crystal, symmetry, case, theory, remark, mean electron mass [electron masses], expt.
calcium zinc selenide CaZnSe2, "P3m1, No. 156", -, WC, -, 0.14, -
potassium magnesium phosphide KMgP, "P4/nmm, No. 129", -, DFT-PBEsol, -, 0.20, -
scandium silver selenide ScAgSe2, "P-3m1, No. 164", -0.75% biaxial strain in the (0001) plane, AM05, -, 0.38, -
zinc-blende BP, F-43m, -4.5% biaxial strain in the (111) plane, PBEsol+D3(BJ), -, 0.34, "unstrained BP (zincblende, F-43m): electron mass 0.67 m_e (300 K)"
indium bromide InBr, "Cmcm, No. 63", on the lattice of InI, MS2, -, 0.28, -
antifluorite Li2Te, "Fm-3m, No. 225", -, DFT-r2SCAN, -, 0.35, -
antifluorite Rb2Te, Fm-3m, -, DFT-PBE, -, 0.30, -
MgZnAl4O8, F-43m, -, DFT-PBEsol, -, 0.36, -
Ca4SeO3, "Pm-3m, No. 221", -, DFT (LDA), -, 0.45, -
InB2N3, P3m1, -, DFT-PBEsol, -, 0.28, -
lithium arsenide Li3As, "P6_3/mmc, No. 194", on the lattice of Li3P, TASK, -, 0.29, -
gold sulfide Au2S, "Pn-3m, No. 224", at 2 GPa, DFT-PBEsol, -, 0.17, -
potassium lithium telluride KLiTe, "P4/nmm, No. 129", at 2 GPa, DFT (LDA), -, 0.24, -
zinc-blende InP, F-43m, "+3% uniaxial strain along [001], other dimensions held", SCAN, -, 0.06, unstrained InP (F-43m): electron mass 0.08 m_e (300 K)
ceria (CeO2), Fm-3m, at 5 GPa, DFT-PBEsol, doubtful, 2.98, -
ScYGaN3, P3m1, -, DFT-PBEsol, -, 0.35, -
InB3P4, "I-42m, No. 121", -, DFT-PBEsol, -, 0.28, -
TiSiC2, P-4m2, +1% biaxial strain in the (110) plane, DFT-PBE, -, 0.50, -
AlHfCN, "P3m1, No. 156", -, DFT-r2SCAN, -, 0.35, -
alpha-GeTe, "R3m, No. 160", at 1.5 GPa, DFT-PBEsol, doubtful: the gap is so narrow that the bands may be inverted, 0.07, -
beryllium molybdenum oxide BeMoO4, "F-43m, No. 216", -, DFT (LDA), -, 3.47, -
NaAsCO, "R3m, No. 160", -, SCAN, -, 0.64, -
calcium zinc nitride CaZn2N2, "P-3m1, No. 164", -, revPBE, -, 0.14, -
normal spinel Al2MgO4, -, -, DFT-r2SCAN, -, 0.39, -
MgZnSe2, R-3m, -, DFT-PBE, -, 0.21, -
Ca2PI, "R-3m, No. 166", -, DFT (LDA), doubtful, 0.44, -
BN, F-43m, -2.4% uniaxial strain along [110], non-SCC DFTB (tight binding), -, 0.50, -
AgNCO, "R3m, No. 160", -, DFT-PBEsol, -, 0.71, -
indium aluminum phosphide In2AlP3, "I-4m2, No. 119", -, PBE+D3(BJ), -, 0.11, -
Zn2HgSSe2, "I-4m2, No. 119", -, DFT-PBE, -, 0.05, -
platinum sulfide PtS, "P4_2/mmc, No. 131", -1.5% uniaxial strain along [001], revTPSS, -, 1.13, -
ordered Cd0.5Zn0.5S, "P-4m2, No. 115", -, DFT-PBEsol, -, 0.14, -